Calculated properties

The (11-1) surface of Ba3Sr9Bi4Br12 [C2] was studied in r2SCAN, where its surface energy equals 0.3 J/m².
Within r²SCAN+U+rVV10, the (100) face of titanium tetrafluoride [P1] is found to have a surface energy of 0.3 J/m².
The (10-12) surface of Mg2Ir3Si [P63/mmc] was studied in r2SCAN, where its work function φ equals 4.2 eV.
LuZnBe(PO4)F4 [Cm] was studied in r2SCAN, where its magnetization M equals 0.0 Bohr magnetons per atom.
Within r2SCAN, MgB₂C₂ [Pnma] is found to have a calculated direct gap Eg^dir of 1.60 eV.
A neutral N vacancy in HfTaN3 [R3c] (N-rich) was studied in r2SCAN, where its formation energy E_f equals 3.7 eV.
NaLi₂Ga₄SbTe₆ [P1] was studied in r2SCAN, where its magnetization M equals 0.0 Bohr magnetons per atom.
A dilute Cu solute in Co3Ir2 [C2/m] was studied in r2SCAN, where its copper heat of solution equals 0.11 eV, its Cu dissolution enthalpy under solute-saturated conditions equals 0.11 eV, its Cu-induced volume change per dopant atom equals -2.9 Å3 and its excess of the dissolution enthalpy at saturation over its element-referenced value equals 0.00 eV.